DFT results

When C28H18Br4CuF2N2O2 in C2 is calculated with r2SCAN+rVV10 shifted to the HSE06 gap, the refractive index at 589 nm (along b) is 1.74, the refractive index at 589 nm (along c) is 1.82 and the refractive index at 589 nm (perpendicular to the bc plane) is 2.09.

We ran r2SCAN+rVV10 shifted to the HSE06 gap on FrGdPo2 in R-3m and found that its refractive index at 589 nm (across c) is 3.37 and its refractive index at 589 nm (along c) is 3.09.

When CuGa2Se3Br in Cm is calculated with r2SCAN+rVV10 shifted to the HSE06 gap, the refractive index at 589 nm (along b) is 2.74, the refractive index at 589 nm (at 4° from a) is 2.75 and the refractive index at 589 nm (nearly perpendicular to the ab plane) is 2.87.

We ran r2SCAN+rVV10 shifted to the HSE06 gap on K2InP2S7 in C2/m and found that its refractive index at 589 nm (at 16° from a) is 2.12, its refractive index at 589 nm (along b) is 2.29 and its refractive index at 589 nm (at 35° from c) is 2.29.

When MgVSi2O6 in C2/c is calculated with r2SCAN+U shifted to the HSE06 gap, the refractive index at 589 nm (at 9° from a) is 1.70, the refractive index at 589 nm (along b) is 1.71 and the refractive index at 589 nm (nearly perpendicular to the ab plane) is 1.72.

We ran r2SCAN shifted to the HSE06 gap on Ag3SeF in R3 and found that its refractive index at 589 nm (across c) is 2.87 and its refractive index at 589 nm (along c) is 2.99.

When C16H12N2NiO8S4 in P-1 is calculated with r2SCAN+rVV10 shifted to the HSE06 gap, the refractive index at 589 nm (at 31° from b) is 1.60, the refractive index at 589 nm (at 55° from a) is 1.98 and the refractive index at 589 nm (at 46° from a) is 2.49.

We ran r2SCAN+rVV10 shifted to the HSE06 gap on Cs5NbO4F2 in Amm2 and found that its refractive index at 589 nm (along a) is 1.70, its refractive index at 589 nm (along b) is 1.70 and its refractive index at 589 nm (along c) is 1.69.

We ran r2SCAN+U shifted to the HSE06 gap on Mn2PaNbO8 in P1 and found that its refractive index at 589 nm (at 28° from b) is 2.37, its refractive index at 589 nm (at 24° from c) is 2.48 and its refractive index at 589 nm (at 63° from a) is 2.56.

When C12H8ClNO2S2 in P-1 is calculated with r2SCAN+rVV10 shifted to the HSE06 gap, the refractive index at 589 nm (at 23° from a) is 1.83, the refractive index at 589 nm (at 29° from b) is 2.00 and the refractive index at 589 nm (at 8° from c) is 2.27.

When Tl2SiS3 in C2/m is calculated with r2SCAN+rVV10 shifted to the HSE06 gap, the refractive index at 589 nm (along b) is 2.68, the refractive index at 589 nm (at 20° from a) is 2.72 and the refractive index at 589 nm (at 51° from c) is 2.94.

We ran r2SCAN+rVV10 shifted to the HSE06 gap on BaHfTe3 in Pnma and found that its refractive index at 589 nm (along a) is 3.88, its refractive index at 589 nm (along b) is 3.80 and its refractive index at 589 nm (along c) is 4.05.